Computed values

compound & space group & case & functional & remark & result \\
\hline
K₂TaNbO₆ & R3m & (112̄0) in-plane biaxial strain of -4.5%, no out-of-plane cell relaxation & r²SCAN & - & mean distance to the nearest neighbour 2.065 Å; shortest distance from K to its first shell of neighbours 2.653 Å; longest distance from K to its first shell of neighbours 2.832 Å \\
TmCoP & Pnma & - & GGA-PBE & - & volume 15 Å³/atom \\
GeSi5C6 & P3m1 & +1.5% uniaxial strain along [11-20] & GGA-PBEsol & - & mean transverse strain -0.234 % \\
gray selenium (Se) & - & uniaxial ε_[112̄0] = +1.6%, ε_⊥ = 0 & optB88-vdW & - & energy relative to the unstrained cell 0.639 meV/atom; uniaxial stress, positive in tension 0.469 GPa \\
SrAl₂SnO₆ & P4/mmm & - & SevenNet-l3i5 (machine-learned potential) & without LO-TO splitting & top optical phonon 795 cm-1 \\
In₃TeSeS & - & two-dimensional crystal & GGA-PBEsol & - & ionization energy 5.6 eV \\
Co₂PtNiSi₄ & Pm & - & vdW-DF-C09 & - & volume 13 Å³/atom \\
K2NiAlF7 & Imma & - & PBE+U & - & largest spin moment on one atom 1.850 μB \\
TaIr3O8 & Cmmm & - & PET-OMat-S (machine-learned potential) & - & shear modulus (Hill average) 88.83 GPa; Young's modulus (Hill average) 238.3 GPa \\
SbB₃N₄ & Imm2 & cell parameters taken from AlB₃N₄ & r2SCAN+D3(BJ) & - & density of states within about 0.2 eV of the Fermi level 0.327 states/eV per atom \\
A-La₂O₃ & - & uniaxial [0001] strain of -1% & GGA-PBE & doubtful & mean electron mass 1.48 m_e \\
Ba₂In₂O₅ & I4/mmm & - & DFT-LDA & doubtful: it includes the strain energy of another functional's geometry & energy of formation -2.3 eV/atom \\
ordered SnS₀.₅Se₁.₅ & P3̄m1 & (0001)-plane biaxial strain: +1.5% & PBE+D3(BJ) & - & energy relative to the unstrained cell 3.930 meV/atom; mean in-plane stress, positive in tension 1.666 GPa \\
Li₂CuTlAs₂ & R3m & external pressure of 10 GPa & GGA-PBE & - & density of states within about 0.2 eV of the Fermi level 0.095 states/eV per atom \\
ScPb₂NbO₆ & Amm2 & - & DFT-LDA & doubtful: it includes the strain energy of another functional's geometry & energy of formation -2.6 eV/atom \\
La2CoCuSb4 & P-4m2 & - & MACE-MPA-0 (machine-learned potential) & without LO-TO splitting & top optical phonon 166 cm-1 \\